DFT results

formula & symmetry & system & method & remark & lowest principal value of the elastic dipole (positive if it expands the crystal) (charge +1, Fermi level at the valence band top) [eV] & middle principal value of the elastic dipole (positive if it expands the crystal) (charge +1, Fermi level at the valence band top) [eV] & highest principal value of the elastic dipole (positive if it expands the crystal) (charge +1, Fermi level at the valence band top) [eV] \\
\hline
α-quartz GeO2 & P3121 & N on O's site next to interstitial H, in its lowest form at each charge & DD-r²SCAN & the supercell may bias an open shell's anisotropy; not checked against measurements & -1.3 & 1.4 & 2.0 \\